DFT results

At the scalar-relativistic MP2 level, an isolated pair of neutral Al and I atoms (lowest electronic state found, head-on collision, by centre-of-mass energy) (remark: not checked against measurements; less sure, as one determinant describes the pair poorly) shows a distance of closest approach (at 1000 eV) of 0.549 Å. At the scalar-relativistic PBE0 level, an isolated pair of neutral S and Ca atoms (lowest electronic state found, head-on collision, by centre-of-mass energy) (remark: not checked against measurements) shows a distance of closest approach (at 1 eV) of 1.742 Å, a distance of closest approach (at 3 eV) of 1.667 Å, a distance of closest approach (at 10 eV) of 1.494 Å, a distance of closest approach (at 30 eV) of 1.229 Å, a distance of closest approach (at 100 eV) of 0.953 Å and a distance of closest approach (at 300 eV) of 0.700 Å. At the scalar-relativistic Hartree-Fock level, the Zr + Pb system (two neutral atoms in free space) (head-on approach along the lowest potential curve found, at the stated c.m. energy) (remark: not checked against measurements; lacks spin-orbit coupling, which matters here) shows a distance of closest approach (at 1 eV) of 2.347 Å, a distance of closest approach (at 3 eV) of 2.187 Å, a distance of closest approach (at 10 eV) of 1.901 Å, a distance of closest approach (at 30 eV) of 1.600 Å and a distance of closest approach (at 100 eV) of 1.271 Å. At the scalar-relativistic r2SCAN level, the Y + Bi system (two neutral atoms in free space) (head-on approach along the lowest potential curve found, at the stated c.m. energy) (remark: not checked against measurements) shows a distance of closest approach (at 300 eV) of 0.999 Å, a distance of closest approach (at 1000 eV) of 0.742 Å and a distance of closest approach (at 3000 eV) of 0.537 Å. At the scalar-relativistic Hartree-Fock level, the B + Xe system (two neutral atoms in free space) (head-on approach along the lowest potential curve found, at the stated c.m. energy) (remark: not checked against measurements) shows a distance of closest approach (at 1 eV) of 2.411 Å, a distance of closest approach (at 3 eV) of 1.938 Å, a distance of closest approach (at 10 eV) of 1.514 Å, a distance of closest approach (at 30 eV) of 1.225 Å, a distance of closest approach (at 100 eV) of 0.904 Å and a distance of closest approach (at 300 eV) of 0.642 Å. At the scalar-relativistic r2SCAN level, an isolated pair of neutral Cs and Ta atoms (lowest electronic state found, head-on collision, by centre-of-mass energy) (remark: not checked against measurements) shows a distance of closest approach (at 300 eV) of 1.012 Å, a distance of closest approach (at 1000 eV) of 0.753 Å and a distance of closest approach (at 3000 eV) of 0.555 Å. According to scalar-relativistic ωB97M-V, an isolated pair of neutral F and I atoms (lowest electronic state found, head-on collision, by centre-of-mass energy) (remark: not checked against measurements) has a distance of closest approach (at 1000 eV) of 0.4891 Å and a distance of closest approach (at 3000 eV) of 0.3217 Å. At the scalar-relativistic PBE0 level, the Mn + Cd system (two neutral atoms in free space) (head-on approach along the lowest potential curve found, at the stated c.m. energy) (remark: not checked against measurements) shows a distance of closest approach (at 1 eV) of 2.344 Å, a distance of closest approach (at 3 eV) of 2.031 Å, a distance of closest approach (at 10 eV) of 1.690 Å, a distance of closest approach (at 30 eV) of 1.401 Å, a distance of closest approach (at 100 eV) of 1.087 Å and a distance of closest approach (at 300 eV) of 0.830 Å. At the scalar-relativistic MP2 level, the Cu + Y system (two neutral atoms in free space) (head-on approach along the lowest potential curve found, at the stated c.m. energy) (remark: not checked against measurements; less sure, as one determinant describes the pair poorly) shows a distance of closest approach (at 3 eV) of 1.724 Å, a distance of closest approach (at 10 eV) of 1.513 Å, a distance of closest approach (at 30 eV) of 1.284 Å, a distance of closest approach (at 100 eV) of 1.028 Å and a distance of closest approach (at 300 eV) of 0.807 Å. At the scalar-relativistic CCSD(T) level, the F + Cd system (two neutral atoms in free space) (head-on approach along the lowest potential curve found, at the stated c.m. energy) (remark: not checked against measurements) shows a distance of closest approach (at 1000 eV) of 0.4768 Å and a distance of closest approach (at 3000 eV) of 0.3104 Å. At the scalar-relativistic CCSD(T) level, the Xe + W system (two neutral atoms in free space) (head-on approach along the lowest potential curve found, at the stated c.m. energy) (remark: not checked against measurements) shows a distance of closest approach (at 300 eV) of 1.017 Å and a distance of closest approach (at 1000 eV) of 0.756 Å. At the scalar-relativistic CCSD(T) level, an isolated pair of neutral N and Se atoms (lowest electronic state found, head-on collision, by centre-of-mass energy) (remark: not checked against measurements) shows a distance of closest approach (at 3000 eV) of 0.2475 Å. According to scalar-relativistic ωB97M-V, an isolated pair of neutral In and Pb atoms (lowest electronic state found, head-on collision, by centre-of-mass energy) (remark: not checked against measurements; lacks spin-orbit coupling, which matters here) has a distance of closest approach (at 1 eV) of 2.193 Å, a distance of closest approach (at 3 eV) of 2.053 Å, a distance of closest approach (at 10 eV) of 1.818 Å, a distance of closest approach (at 30 eV) of 1.568 Å and a distance of closest approach (at 100 eV) of 1.287 Å. At the scalar-relativistic r2SCAN level, an isolated pair of neutral Ca and Rb atoms (lowest electronic state found, head-on collision, by centre-of-mass energy) (remark: not checked against measurements) shows a distance of closest approach (at 1000 eV) of 0.550 Å and a distance of closest approach (at 3000 eV) of 0.3789 Å. According to scalar-relativistic r2SCAN, an isolated pair of neutral Be and Ba atoms (lowest electronic state found, head-on collision, by centre-of-mass energy) (remark: not checked against measurements) has a distance of closest approach (at 1000 eV) of 0.3843 Å and a distance of closest approach (at 3000 eV) of 0.2386 Å. At the scalar-relativistic Hartree-Fock level, the Al + Pb system (two neutral atoms in free space) (head-on approach along the lowest potential curve found, at the stated c.m. energy) (remark: not checked against measurements; lacks spin-orbit coupling, which matters here) shows a distance of closest approach (at 1 eV) of 2.113 Å, a distance of closest approach (at 3 eV) of 1.959 Å, a distance of closest approach (at 10 eV) of 1.676 Å, a distance of closest approach (at 30 eV) of 1.378 Å and a distance of closest approach (at 100 eV) of 1.074 Å.